In4SbP3 (P-43m) / WC (remark: doubtful: it includes the strain energy of another functional's geometry) / excess enthalpy over a mechanical mixture of F-43m InSb and F-43m InP 41.49 meV atom⁻¹
In3Sb2P (I-4m2) / GGA-PBE (remark: doubtful: the cell and its end members may not have kept one structure) / excess enthalpy over a mechanical mixture of F-43m InSb and F-43m InP 43.67 meV atom⁻¹